Simulation summary

Fe₉(OH)₂₇·5H₂O in P1, #1; r²SCAN+U+rVV10; shear modulus: 40 GPa; Young's modulus: 100 GPa
LiV₂O₄ spinel; DFT (PBEsol); shear modulus: 70 GPa; Young's modulus: 182 GPa
Li3 Pm2 Sn1 Tl1 in R3m, #160; r2SCAN meta-GGA; shear modulus: 31.6 GPa; Young's modulus: 77 GPa
Al2 O12 W3 in Pbcn, #60; r²SCAN+U; shear modulus: 42 GPa; Young's modulus: 100 GPa
Al2 H12 K3 Na2 Rb1 in P4/nmm, #129; r2SCAN meta-GGA; shear modulus: 24 GPa; Young's modulus: 57 GPa
rock-salt LaSb; r2SCAN meta-GGA; shear modulus: 33 GPa; Young's modulus: 82 GPa
As1 Cs2 K1 in F4̄3m, #216; r2SCAN meta-GGA; shear modulus: 6 GPa; Young's modulus: 15 GPa
Al1 Ge1 Mn1 Sm1 in Cmcm, #63; r2SCAN meta-GGA; shear modulus: 56 GPa; Young's modulus: 136 GPa